{"compound": "2H-molybdenum diselenide", "system": "Be at the Mo position (Be(Mo))", "method": "r²SCAN+rVV10 with HSE06 band edges", "remark": "such peaks were too low in GaN", "photoluminescence peak energy for radiative recombination of a valence-band hole with the defect in charge state -2 [eV]": 0.96}
{"compound": "tetragonal MgZnSe2 (magnesium zinc selenide)", "space_group": "P-4m2", "system": "Au in an interstitial position (Au(i)), ordered alloy", "method": "r²SCAN+rVV10 with HSE06 band edges", "remark": "a lower state may be missing; such peaks were too low in GaN", "photoluminescence peak energy for radiative recombination of a valence-band hole with the defect in charge state -1 [eV]": 1.81}
{"compound": "Ta3N5", "space_group": "Cmcm", "system": "Rh on Ta's site, on the 8f site with 6 N neighbours at a mean 2.09 Å", "method": "r²SCAN with HSE06 band edges", "remark": "such peaks were too low in GaN", "photoluminescence peak energy for radiative recombination of a valence-band hole with the defect in charge state -2 [eV]": 0.85}
{"compound": "HZO (HfZrO4)", "space_group": "P-1", "system": "Fe at the Zr position (Fe(Zr)), ordered alloy", "method": "r²SCAN with HSE06 band edges", "remark": "such peaks were too low in GaN; this method missed its lab check on levels", "photoluminescence peak energy for radiative recombination of a valence-band hole with the defect in charge state -2 [eV]": 2.95}
{"compound": "Mg3CdTe4", "space_group": "P-43m", "system": "F on Te's site, an ordered alloy", "method": "r²SCAN+rVV10 with HSE06 band edges", "remark": "such peaks were too low in GaN; this method missed its lab check on levels", "photoluminescence peak energy for radiative recombination of a valence-band hole with the defect in charge state -1 [eV]": 0.92}
{"compound": "monoclinic arsenic triselenide", "system": "Sc at the As position (Sc(As)), 4e position, CN = 3 (Se), average neighbour distance 2.42 Å", "method": "r²SCAN+rVV10 with HSE06 band edges", "remark": "such peaks were too low in GaN", "photoluminescence peak energy for radiative recombination of a valence-band hole with the defect in charge state -1 [eV]": 1.18}
{"compound": "α-calcium fluoride", "system": "Re at the Ca position (Re(Ca))", "method": "r²SCAN with HSE06 band edges", "remark": "such peaks were too low in GaN", "vertical emission energy for radiative electron capture by the +2 state [eV]": 3.70}
{"compound": "Al2SbAs", "space_group": "P-4m2", "system": "interstitial Ni, an ordered alloy", "method": "r²SCAN+rVV10 with HSE06 band edges", "remark": "a lower state may be missing; such peaks were too low in GaN", "vertical emission energy for radiative electron capture by the +1 state [eV]": 0.88}
{"compound": "Pb2ZrTiO6", "space_group": "R3m", "system": "Rh on Zr's site", "method": "r²SCAN with HSE06 band edges", "remark": "such peaks were too low in GaN", "photoluminescence peak energy for radiative recombination of a valence-band hole with the defect in charge state -5 [eV]": 2.02}
{"compound": "cubic InAl3As4 (indium aluminum arsenide)", "space_group": "P-43m", "system": "Pt in an interstitial position (Pt(i)), ordered alloy", "method": "r²SCAN with HSE06 band edges", "remark": "a lower state may be missing; such peaks were too low in GaN", "vertical emission energy for radiative electron capture by the +1 state [eV]": 1.32}
{"compound": "GaAl3P4", "space_group": "P-43m", "system": "C on Al's site, an ordered alloy", "method": "r²SCAN with HSE06 band edges", "remark": "a charge may not be stable; such peaks were too low in GaN; this method missed its lab check on levels", "photoluminescence peak energy for radiative recombination of a valence-band hole with the defect in charge state 0 [eV]": 0.88}
{"compound": "Zn4SeS3", "space_group": "P-43m", "system": "B on Zn's site, an ordered alloy", "method": "r²SCAN with HSE06 band edges", "remark": "such peaks were too low in GaN; this method missed its lab check on levels", "photoluminescence peak energy for radiative recombination of a valence-band hole with the defect in charge state -1 [eV]": 1.39}
{"compound": "ferroelectric lithium niobate", "system": "Bi at the Nb position (Bi(Nb))", "method": "r²SCAN with HSE06 band edges", "remark": "such peaks were too low in GaN", "photoluminescence peak energy for radiative recombination of a valence-band hole with the defect in charge state -2 [eV]": 1.93}
{"compound": "In3AlAs4", "space_group": "P-43m", "system": "interstitial Pd, an ordered alloy", "method": "r²SCAN+rVV10 with HSE06 band edges", "remark": "a lower state may be missing; such peaks were too low in GaN", "vertical emission energy for radiative electron capture by the +1 state [eV]": 0.70}
{"compound": "C-type Dy2O3", "system": "Cu-for-Dy substitution, on the 8a site with 6 O neighbours at a mean 2.28 Å", "method": "r²SCAN with HSE06 band edges", "remark": "such peaks were too low in GaN; this method missed its lab check on levels", "photoluminescence peak energy for radiative recombination of a valence-band hole with the defect in charge state -2 [eV]": 1.77}
{"compound": "orthorhombic MgZnO2 (magnesium zinc oxide)", "space_group": "Pmc2_1", "system": "Ce at the Zn position (Ce(Zn)), ordered alloy", "method": "r²SCAN with HSE06 band edges", "remark": "an unsure finite-size correction; such peaks were too low in GaN; not checked against measurements", "photoluminescence peak energy for radiative recombination of a valence-band hole with the defect in charge state +1 [eV]": 1.28}
{"compound": "ZrO2", "space_group": "Pca21", "system": "interstitial Fe", "method": "r²SCAN with HSE06 band edges", "remark": "a lower state may be missing; such peaks were too low in GaN", "vertical emission energy for radiative electron capture by the +3 state [eV]": 2.52}
{"compound": "monoclinic tungsten trioxide (WO3)", "space_group": "P2_1/c", "system": "Rh at the W position (Rh(W))", "method": "r²SCAN with HSE06 band edges", "remark": "such peaks were too low in GaN", "vertical emission energy for radiative electron capture by the 0 state [eV]": 1.13}